Relaxed structures from a DFT study of an S vacancy near the interface of amorphous HfO2 on monolayer MoS2

They can include metastable forms and reference structures, such as a clean host or a free molecule. Learned potentials proposed many of the starting structures, and made any amorphous part.

A reaction's end (H9Hf46Mo16O96S31, charge +1), relaxed in r2SCAN+rVV10:
198
Lattice="12.6898 0 0 0 10.9897 0 0 0 19.6023" pbc="T T T"
S 7.675 1.159 1.514
S 6.072 3.925 1.516
S 9.307 3.921 1.504
S 7.683 6.684 1.517
S 10.976 6.678 1.536
S 1.351 1.177 1.623
S 4.481 1.167 1.568
S 10.903 1.172 1.557
S 2.881 3.982 1.61
S 12.53 3.985 1.57
S 4.401 6.683 1.601
S 2.909 9.362 1.603
S 6.073 9.4 1.589
S 9.311 9.419 1.587
S 12.521 9.359 1.572
Mo 7.69 3.014 3.047
Mo 12.461 0.238 3.138
Mo 6.093 0.261 3.109
Mo 9.277 0.277 3.092
Mo 4.512 3.015 3.116
Mo 10.888 3.034 3.089
Mo 6.095 5.754 3.08
Mo 9.296 5.76 3.05
Mo 12.524 5.789 3.149
Mo 7.688 8.491 3.103
Mo 10.921 8.48 3.108
Mo 2.926 0.246 3.155
Mo 1.35 3.031 3.173
Mo 2.886 5.775 3.195
Mo 1.361 8.44 3.176
Mo 4.494 8.486 3.163
S 7.684 1.205 4.634
S 10.843 1.204 4.65
S 6.131 3.927 4.628
S 9.273 3.941 4.608
S 10.87 6.637 4.644
S 7.708 6.651 4.625
S 9.294 9.402 4.623
S 1.328 1.161 4.702
S 4.524 1.183 4.686
S 2.964 3.944 4.726
S 12.436 3.973 4.686
S 4.534 6.635 4.7
S 2.912 9.398 4.727
S 6.119 9.417 4.686
S 12.486 9.392 4.687
S 1.349 6.667 4.754
H 8.977 10.157 6.677
H 11.177 7.518 7.043
H 8.971 3.476 7.135
O 2.439 2.128 7.214
O 12.014 2.645 7.33
O 11.869 10.738 7.262
O 9.11 10.848 7.338
H 6.239 5.522 7.4
O 12.075 7.596 7.389
Hf 10.68 1.258 7.521
O 6.646 6.398 7.528
O 1.546 4.843 7.601
O 3.586 6.713 7.61
O 5.28 3.972 7.767
O 4.266 9.889 7.8
O 8.894 2.895 7.913
O 1.865 9.87 7.961
O 5.127 1.184 8.244
Hf 3.059 0.61 8.305
Hf 0.989 2.937 8.329
Hf 3.548 4.819 8.257
O 10.991 5.064 8.339
Hf 12.622 9.375 8.414
O 7.522 9.059 8.464
Hf 6.546 2.684 8.629
Hf 0.068 5.91 8.56
Hf 3.215 8.314 8.62
Hf 5.938 10.299 8.825
O 1.26 7.6 9.057
O 7.455 0.763 9.232
Hf 7.16 7.125 9.235
O 0.999 1.197 9.286
O 10.419 0.799 9.425
O 9.078 6.522 9.401
O 10.665 8.937 9.412
Hf 9.053 10.144 9.393
O 7.429 4.506 9.535
O 2.944 3.289 9.572
Hf 9.565 4.49 9.59
O 5.254 8.177 9.555
O 0.572 4.344 9.914
O 3.643 5.659 10.14
O 3.127 0.275 10.311
O 12.156 6.626 10.439
O 0.414 9.789 10.367
O 5.907 2.637 10.498
O 11.088 3.281 10.565
O 3.021 8.394 10.76
O 8.4 8.627 10.841
O 5.748 10.657 10.764
Hf 10.174 7.443 10.919
O 8.512 2.753 10.996
O 6.459 6.319 11.071
Hf 1.136 0.618 11.177
Hf 0.853 8.012 11.175
O 8.821 0.039 11.301
Hf 10.252 1.665 11.289
Hf 4.583 7.067 11.28
Hf 7.048 1.158 11.401
Hf 2.878 4.106 11.42
O 10.22 5.428 11.369
Hf 6.796 4.266 11.526
Hf 12.159 4.758 11.618
Hf 3.995 10.276 11.841
O 1.454 5.563 11.97
O 1.742 2.409 12.091
O 11.615 8.344 12.111
O 12.002 0.866 12.165
O 4.832 4.349 12.254
O 5.201 8.694 12.489
O 2.04 10.355 12.493
Hf 8.211 9.402 12.744
O 4.502 0.721 13.033
O 6.814 2.543 13.027
O 8.161 4.791 13.004
O 9.249 7.497 12.981
O 1.487 7.999 13.046
O 3.727 6.638 13.114
O 7.098 0 13.173
O 9.787 1.827 13.289
O 12.305 3.72 13.398
O 9.922 9.944 13.48
O 2.737 4.151 13.685
O 12.176 6.279 13.727
Hf 1.761 6.191 13.989
Hf 11.013 8.083 14.028
Hf 11.174 0.465 14.071
Hf 1.297 2.714 14.14
Hf 8.479 3.131 14.229
O 6.023 6.062 14.151
Hf 4.985 7.828 14.326
Hf 5.854 0.995 14.43
Hf 4.616 4.596 14.414
Hf 8.054 6.397 14.384
O 7.167 8.42 14.398
Hf 1.571 9.576 14.379
O 12.227 9.728 14.518
O 1.698 0.665 14.656
O 3.505 9.161 14.846
O 4.751 2.627 15.12
Hf 11.595 4.93 15.22
O 10.034 6.33 15.155
O 12.405 1.84 15.345
O 10.17 3.447 15.426
O 0.946 4.721 15.381
O 3.443 6.01 15.444
O 1.209 7.641 15.397
O 7.491 1.903 15.53
O 7.849 4.65 15.486
O 5.674 10.395 15.642
O 10.146 0.592 15.754
O 9.959 8.818 15.856
O 2.201 2.719 16.119
O 5.225 7.876 16.369
O 5.327 4.668 16.527
O 7.865 7.039 16.479
Hf 7.055 8.981 16.561
O 1.58 9.817 16.631
Hf 1.25 0.832 16.697
O 11.973 6.429 16.723
Hf 3.892 9.652 16.825
Hf 10.96 2.19 16.891
Hf 4.191 2.571 17.075
Hf 10.166 7.227 17.125
O 8.068 10.6 17.1
O 3.35 0.63 17.196
O 11.975 3.877 17.291
Hf 1.293 4.167 17.345
Hf 7.218 5.158 17.309
Hf 0.834 7.843 17.276
Hf 10.251 10.295 17.337
Hf 3.876 6.173 17.418
O 12.049 0.481 17.529
Hf 7.641 1.608 17.499
O 3.034 8.075 17.781
O 11.641 8.672 17.84
O 1.708 6.059 17.884
O 5.724 1.685 17.953
O 3.334 4.181 17.994
O 7.857 3.495 18.065
O 5.634 9.542 18.124
O 9.64 1.323 18.161
O 9.184 5.743 18.216
O 1.258 2.268 18.339
O 9.001 8.641 18.259
O 5.723 6.189 18.517
H 5.817 10.385 18.563
H 9.561 4.99 18.687
H 0.742 2.033 19.119
H 5.919 6.935 19.097
H 8.914 8.572 19.218

A reaction's end (H9Hf46Mo16O96S31, charge +1), relaxed in HSE06+D3(BJ):
198
Lattice="12.6898 0 0 0 10.9897 0 0 0 19.6023" pbc="T T T"
S 7.682 1.188 1.537
S 9.297 3.946 1.524
S 6.086 3.952 1.536
S 7.683 6.705 1.54
S 10.942 6.698 1.547
S 1.359 1.226 1.577
S 4.5 1.201 1.569
S 10.891 1.205 1.56
S 2.904 3.997 1.606
S 12.507 3.995 1.567
S 4.443 6.707 1.611
S 2.925 9.413 1.593
S 6.079 9.426 1.598
S 9.308 9.442 1.594
S 12.507 9.409 1.561
H 1.36 6.692 2.148
Mo 2.925 0.287 3.118
Mo 6.097 0.287 3.101
Mo 9.282 0.3 3.086
Mo 12.471 0.277 3.096
Mo 4.516 3.043 3.102
Mo 7.693 3.038 3.053
Mo 1.35 3.064 3.139
Mo 10.888 3.059 3.077
Mo 6.099 5.779 3.083
Mo 9.294 5.785 3.051
Mo 12.502 5.803 3.118
Mo 1.361 8.491 3.129
Mo 4.492 8.515 3.147
Mo 7.691 8.515 3.099
Mo 10.926 8.508 3.094
Mo 2.906 5.796 3.159
S 1.332 1.2 4.648
S 4.519 1.209 4.646
S 7.689 1.223 4.614
S 10.861 1.224 4.611
S 6.126 3.949 4.612
S 9.279 3.962 4.592
S 12.439 3.995 4.65
S 7.708 6.679 4.612
S 10.876 6.665 4.615
S 9.303 9.427 4.596
S 12.498 9.434 4.638
S 2.961 3.97 4.681
S 1.349 6.701 4.702
S 4.526 6.663 4.672
S 2.902 9.441 4.675
S 6.114 9.443 4.655
H 9.065 10.134 6.688
H 9.026 3.448 7.145
H 11.149 7.476 7.109
O 2.445 2.073 7.191
O 11.864 10.693 7.232
O 12.043 2.605 7.299
O 9.128 10.839 7.335
O 12.072 7.566 7.357
H 6.274 5.492 7.457
O 6.697 6.361 7.543
Hf 10.708 1.23 7.56
O 1.568 4.819 7.594
O 3.593 6.687 7.624
O 5.296 3.95 7.788
O 4.274 9.863 7.808
O 8.943 2.853 7.903
O 1.87 9.84 7.939
O 5.137 1.153 8.247
Hf 3.06 0.575 8.309
Hf 1.013 2.911 8.318
Hf 3.568 4.798 8.289
O 10.98 5.06 8.322
Hf 12.625 9.339 8.402
O 7.531 9.045 8.479
Hf 0.07 5.876 8.562
Hf 3.216 8.292 8.623
Hf 6.554 2.652 8.661
Hf 5.944 10.282 8.841
O 1.251 7.585 9.036
O 7.469 0.734 9.238
O 1.023 1.176 9.286
Hf 7.175 7.115 9.256
O 10.456 0.752 9.446
O 9.075 6.485 9.427
O 10.673 8.895 9.393
Hf 9.07 10.112 9.407
O 2.929 3.268 9.567
O 7.462 4.433 9.554
Hf 9.588 4.46 9.601
O 5.264 8.147 9.56
O 0.525 4.311 9.866
O 3.69 5.595 10.169
O 3.138 0.228 10.31
O 0.414 9.768 10.346
O 12.181 6.601 10.441
O 5.923 2.597 10.522
O 11.082 3.246 10.577
O 3.024 8.339 10.74
O 8.428 8.597 10.847
O 5.764 10.631 10.771
Hf 10.195 7.404 10.932
O 8.529 2.697 11.024
O 6.461 6.275 11.067
Hf 1.145 0.581 11.182
Hf 0.852 8.004 11.169
Hf 10.282 1.624 11.324
Hf 4.589 7.04 11.289
O 8.85 10.988 11.308
Hf 7.078 1.122 11.427
O 10.244 5.397 11.366
Hf 2.942 4.037 11.456
Hf 6.83 4.216 11.556
Hf 12.185 4.724 11.624
Hf 4.018 10.264 11.856
O 1.5 5.457 11.954
O 1.783 2.354 12.09
O 11.623 8.319 12.113
O 12.03 0.826 12.192
O 4.878 4.298 12.294
O 5.193 8.662 12.48
O 2.053 10.303 12.478
Hf 8.261 9.366 12.76
O 4.541 0.702 13.033
O 6.854 2.491 13.041
O 8.175 4.747 13.038
O 9.27 7.464 12.986
O 1.505 7.939 13.018
O 3.756 6.597 13.14
O 7.121 10.937 13.174
O 9.804 1.76 13.3
O 12.309 3.645 13.361
O 9.955 9.899 13.516
O 12.193 6.216 13.645
O 2.779 4.083 13.678
Hf 1.779 6.13 13.974
Hf 11.056 8.012 14.044
Hf 11.184 0.422 14.129
Hf 1.319 2.658 14.136
O 6.02 6.027 14.206
Hf 8.539 3.091 14.28
Hf 5.02 7.815 14.326
Hf 5.897 0.97 14.436
Hf 4.634 4.543 14.441
Hf 8.055 6.359 14.398
O 7.18 8.388 14.385
Hf 1.601 9.512 14.372
O 12.256 9.654 14.528
O 1.701 0.599 14.665
O 3.557 9.168 14.829
O 4.793 2.58 15.142
O 10.003 6.253 15.129
Hf 11.572 4.853 15.163
O 12.449 1.824 15.343
O 0.937 4.623 15.316
O 10.192 3.347 15.449
O 1.358 7.596 15.362
O 7.523 1.867 15.534
O 7.823 4.61 15.52
O 3.427 5.888 15.476
O 5.706 10.385 15.662
O 10.192 0.609 15.806
O 9.959 8.783 15.872
O 2.263 2.656 16.106
O 11.992 6.6 16.42
O 5.241 7.887 16.357
O 7.848 7.022 16.48
O 5.285 4.585 16.614
Hf 7.065 8.989 16.567
O 1.646 9.738 16.633
Hf 1.282 0.784 16.708
Hf 3.888 9.577 16.836
Hf 11.23 2.155 17.025
Hf 4.232 2.521 17.098
Hf 10.182 7.186 17.103
O 11.837 4.144 17.153
Hf 0.827 7.787 17.229
O 8.081 10.602 17.164
O 3.337 0.596 17.301
Hf 1.222 4.049 17.284
Hf 7.197 5.153 17.326
Hf 10.267 10.256 17.333
O 12.073 0.196 17.413
Hf 3.798 6.048 17.443
Hf 7.749 1.633 17.497
O 3.064 7.978 17.8
O 5.803 1.639 17.928
O 1.624 5.988 17.873
O 11.629 8.522 17.935
O 0.553 2.28 18.01
O 7.807 3.517 18.148
O 3.246 4.061 18.056
O 5.646 9.537 18.139
O 9.743 1.361 18.186
O 9.18 5.731 18.231
O 8.995 8.593 18.253
O 5.663 6.196 18.531
H 5.827 10.427 18.466
H 9.554 4.915 18.57
H 5.827 7.063 18.913
H 8.911 8.488 19.201

A reaction's end (H9Hf46Mo16O96S31, charge +1), relaxed in HSE06+D3(BJ):
198
Lattice="12.6898 0 0 0 10.9897 0 0 0 19.6023" pbc="T T T"
S 7.691 1.312 1.548
S 9.315 4.061 1.541
S 7.688 6.822 1.546
S 1.371 1.342 1.601
S 4.505 1.327 1.594
S 10.911 1.325 1.574
S 6.093 4.07 1.565
S 12.537 4.123 1.594
S 4.426 6.837 1.633
S 10.979 6.811 1.558
S 2.931 9.52 1.611
S 12.532 9.507 1.571
S 6.086 9.556 1.606
S 9.32 9.566 1.588
S 2.908 4.133 1.675
Mo 2.934 0.406 3.141
Mo 6.109 0.409 3.115
Mo 9.293 0.418 3.088
Mo 12.484 0.39 3.111
Mo 4.537 3.159 3.141
Mo 7.708 3.158 3.07
Mo 10.9 3.177 3.099
Mo 6.107 5.903 3.102
Mo 9.305 5.901 3.061
Mo 12.533 5.927 3.148
Mo 7.702 8.639 3.095
Mo 10.934 8.626 3.092
Mo 1.355 3.171 3.172
Mo 2.905 5.938 3.207
Mo 1.376 8.591 3.152
Mo 4.509 8.643 3.162
S 7.706 1.34 4.624
S 10.867 1.331 4.623
S 6.148 4.076 4.633
S 9.292 4.085 4.606
S 7.723 6.808 4.615
S 10.884 6.788 4.619
S 9.314 9.542 4.589
S 12.505 9.54 4.641
S 1.337 1.304 4.667
S 4.534 1.321 4.67
S 2.971 4.092 4.712
S 12.447 4.116 4.674
S 1.356 6.827 4.722
S 4.543 6.798 4.695
S 2.912 9.556 4.69
S 6.135 9.565 4.663
H 9.024 10.144 6.669
H 11.212 7.487 6.985
H 8.978 3.443 7.124
O 2.45 2.095 7.218
O 11.848 10.706 7.244
O 12.017 2.612 7.321
O 9.107 10.826 7.341
H 6.254 5.475 7.431
O 12.093 7.573 7.357
Hf 10.681 1.235 7.53
O 6.682 6.339 7.537
O 1.549 4.816 7.604
O 3.582 6.67 7.641
O 5.284 3.937 7.792
O 4.259 9.859 7.812
O 8.91 2.861 7.894
O 1.857 9.842 7.947
O 5.13 1.144 8.247
Hf 3.052 0.578 8.309
Hf 0.991 2.909 8.32
Hf 3.549 4.778 8.275
O 10.975 5.057 8.322
Hf 12.612 9.348 8.393
O 7.523 9.025 8.479
Hf 6.544 2.644 8.645
Hf 0.059 5.88 8.552
Hf 3.197 8.289 8.61
Hf 5.938 10.268 8.824
O 1.239 7.583 9.05
O 7.457 0.719 9.239
Hf 7.165 7.092 9.239
O 1.006 1.172 9.285
O 10.425 0.755 9.428
O 9.067 6.473 9.415
O 10.667 8.884 9.397
Hf 9.065 10.099 9.392
O 5.256 8.133 9.546
O 2.921 3.261 9.583
O 7.451 4.427 9.554
Hf 9.577 4.449 9.581
O 0.516 4.307 9.869
O 3.674 5.583 10.17
O 3.12 0.24 10.315
O 0.396 9.771 10.348
O 12.169 6.591 10.444
O 5.92 2.583 10.515
O 11.069 3.234 10.564
O 3.017 8.354 10.731
O 8.42 8.575 10.848
O 5.742 10.614 10.757
Hf 10.182 7.389 10.918
O 8.516 2.685 11.022
O 6.449 6.256 11.064
Hf 1.13 0.583 11.175
Hf 0.833 8.007 11.161
Hf 10.266 1.61 11.303
Hf 4.585 7.04 11.252
O 8.841 10.966 11.303
Hf 7.069 1.098 11.404
Hf 2.932 4.039 11.449
O 10.226 5.383 11.359
Hf 6.823 4.196 11.547
Hf 12.166 4.71 11.604
Hf 3.997 10.245 11.838
O 1.472 5.445 11.965
O 1.758 2.358 12.095
O 11.601 8.312 12.108
O 12.01 0.823 12.188
O 4.872 4.255 12.303
O 5.18 8.644 12.481
O 2.035 10.305 12.478
Hf 8.241 9.331 12.751
O 4.518 0.666 13.042
O 6.844 2.452 13.039
O 8.159 4.726 13.049
O 9.25 7.439 13.002
O 1.491 7.939 13.015
O 3.735 6.583 13.086
O 7.098 10.897 13.151
O 9.781 1.742 13.29
O 12.282 3.643 13.363
O 9.923 9.884 13.524
O 2.768 4.08 13.684
O 12.175 6.225 13.675
Hf 1.757 6.131 13.957
Hf 11.033 8.01 14.034
Hf 11.154 0.413 14.113
Hf 1.306 2.662 14.126
O 5.997 5.995 14.21
Hf 8.519 3.06 14.272
Hf 4.969 7.767 14.298
Hf 5.898 0.918 14.413
Hf 4.623 4.499 14.43
Hf 8.035 6.333 14.414
O 7.148 8.349 14.399
Hf 1.579 9.522 14.363
O 12.242 9.66 14.502
O 1.72 0.62 14.667
O 3.528 9.134 14.825
O 4.806 2.534 15.126
Hf 11.548 4.832 15.154
O 9.994 6.233 15.157
O 12.446 1.815 15.342
O 0.918 4.618 15.302
O 10.169 3.323 15.45
O 3.441 5.929 15.421
O 1.313 7.596 15.364
O 7.525 1.811 15.524
O 7.774 4.571 15.522
O 5.672 10.319 15.646
O 10.189 0.581 15.808
O 9.994 8.737 15.875
O 2.288 2.712 16.129
O 5.154 7.792 16.379
O 12.013 6.512 16.519
O 7.815 6.991 16.498
O 5.193 4.539 16.638
Hf 7.029 8.941 16.571
O 1.624 9.75 16.608
Hf 1.268 0.795 16.699
Hf 3.866 9.615 16.808
Hf 11.216 2.117 17.025
Hf 4.283 2.449 17.074
O 11.826 4.102 17.141
Hf 10.2 7.151 17.126
O 8.08 10.52 17.129
Hf 0.836 7.781 17.235
O 3.334 0.591 17.27
Hf 1.168 4.059 17.26
Hf 7.19 5.095 17.34
Hf 3.878 6.256 17.349
Hf 10.288 10.211 17.337
O 12.079 0.183 17.402
Hf 7.77 1.56 17.481
O 1.776 5.951 17.807
O 3.025 8.056 17.817
O 5.809 1.536 17.881
O 11.664 8.524 17.91
O 0.546 2.271 17.996
O 7.772 3.442 18.129
O 5.616 9.486 18.113
O 9.736 1.297 18.18
O 9.152 5.672 18.198
O 3.226 3.854 18.262
O 9.059 8.561 18.287
O 5.652 6.113 18.532
H 5.813 10.348 18.499
H 9.526 4.909 18.645
H 3.211 3.894 19.232
H 5.856 6.813 19.158
H 8.995 8.476 19.239
